[DD-RSH-CAM] tausonite (O3SrTi), Cr_i defect: dNN(Cr–O) at q = 0 = 1.95 angstrom